Sc₃Ru₂NiSn₃ (P6̄2m), (101̄0) face, 6.4 Å thick film by r2SCAN → surface energy per unit area 1.66 J/m^2
wurtzite-derived zinc titanium nitride, (010) face, 6.5 Å thick film by PBEsol → surface energy per unit area 1.73 J/m^2
SrPb₂F₆ (Immm), (001) face, 12.4 Å thick film by rev-vdW-DF2 (remark: doubtful: it includes the strain energy of another functional's geometry) → surface energy per unit area 0.39 J/m^2
barium iridate (P6₃mc), (101̄0) face, 9.9 Å thick film by MACE-MPA-0 (machine-learned potential) → surface energy per unit area 0.54 J/m^2
NbWMo₂ (F4̄3m), (110) face, 4.5 Å thick film by HISS (remark: doubtful: it includes the strain energy of another functional's geometry) → surface energy per unit area 3.32 J/m^2
Na₃Sr₂CaSb₂Bi (Amm2), (010) face, 20.9 Å thick film by vdW-DF2 (remark: doubtful: it includes the strain energy of another functional's geometry) → surface energy per unit area 0.61 J/m^2
Co₂Pt₃Ni₄ (C2/m), (100) face, 10.4 Å thick film by PET-OMat-S (machine-learned potential) → surface energy per unit area 2.40 J/m^2
Bi₂AsS (R3̄m), (112̄0) face, 6.0 Å thick film by HSE06 (remark: doubtful: it includes the strain energy of another functional's geometry) → surface energy per unit area 0.47 J/m^2
MgSn₅ (P6̄2m), (101̄0) face, 4.9 Å thick film by HSE06 (remark: doubtful: it includes the strain energy of another functional's geometry) → surface energy per unit area 0.37 J/m^2
ZrCoNiSn (F4̄3m), (110) face, 6.6 Å thick film by PBEsol → surface energy per unit area 1.62 J/m^2
Y₃Ge₂ (P4/mbm), (101) face, 3.7 Å thick film by PBEsol → surface energy per unit area 1.50 J/m^2
Ba₂CrO₃F (P4/nmm), (100) face, 5.9 Å thick film by PBEsol → surface energy per unit area 0.90 J/m^2
CoAl₃ (P6₃/mmc), (0001) face, 15.0 Å thick film by LDA (remark: doubtful: it includes the strain energy of another functional's geometry) → surface energy per unit area 1.78 J/m^2
Pd3ZnIn2 (P4/mmm), (110) surface, 11.2 Å film by PBEsol → surface energy per unit area 1.05 J/m^2
Cu₃InSe₄ (I4̄2m), (100) face, 11.2 Å thick film by PBEsol → surface energy per unit area 0.72 J/m^2
Zr₂Ti₃Si₄ (P2₁/c), (010) face, 10.2 Å thick film by TM (remark: doubtful: it includes the strain energy of another functional's geometry) → surface energy per unit area 2.77 J/m^2
NbVO5 (P21/m), (010) surface, 7.4 Å film by CHGNet 0.3.0 (machine-learned potential) → surface energy per unit area 0.34 J/m^2
CrCu8 (I4/mmm), (100) surface, 7.6 Å film by r2SCAN → surface energy per unit area 1.83 J/m^2
TaNiSi (P6̄2m), (101̄0) face, 21.2 Å thick film by HISS (remark: doubtful: it includes the strain energy of another functional's geometry) → surface energy per unit area 3.07 J/m^2
In3Ga2Te5 (C2/m), (010) surface, 8.5 Å film by MACE-MPA-0 (machine-learned potential) → surface energy per unit area 0.14 J/m^2
Hg₂Zn₂S₃Te (P3m1), (112̄0) face, 8.1 Å thick film by HISS (remark: doubtful: it includes the strain energy of another functional's geometry) → surface energy per unit area 0.09 J/m^2
ordered Zr₀.₈Ti₀.₂Zn (P4/mmm), (110) face, 4.6 Å thick film by r²SCAN+D3(BJ)-ATM → surface energy per unit area 2.07 J/m^2
CaPt₂In (P6₃/mmc), (101̄0) face, 7.9 Å thick film by HSE06 (remark: doubtful: it includes the strain energy of another functional's geometry) → surface energy per unit area 1.24 J/m^2
AuSn₂Sb (R3̄m), (112̄0) face, 8.4 Å thick film by HSE06 (remark: doubtful: it includes the strain energy of another functional's geometry) → surface energy per unit area 0.47 J/m^2